DFT results

In_Ta in tantalum pentoxide (space group Pmmn) (dopant: In, 25%) was studied in LDA (remark: doubtful: the moment doesn't fit the electron count, so bands are partly filled on this k-mesh), where its total spin moment per cell equals 1.116 Bohr magnetons and its largest local spin magnetic moment μ_spin equals 0.589 Bohr magnetons. Neutral Al_As (site 2 of 4) in Al₇P₃As₄ (space group R3m) (supercell of 56 atoms) was studied in CAM-B3LYP (remark: doubtful), where its total spin moment per cell equals 0.500 Bohr magnetons and its largest local spin magnetic moment μ_spin equals 0.064 Bohr magnetons. Within r2SCAN+rVV10, Ir_Si in cubic calcium metasilicate perovskite (space group Pm-3m) (1 out of 7) is found to have a total spin moment per cell of 1 Bohr magnetons and a largest local spin magnetic moment μ_spin of 0.481 Bohr magnetons. F_O (next to 1 Cu and 2 W) in CuGaW₂O₈ (space group C2/c) (1 out of 32) was studied in r²SCAN, where its total spin moment per cell equals 1 Bohr magnetons and its largest local spin magnetic moment μ_spin equals 0.387 Bohr magnetons.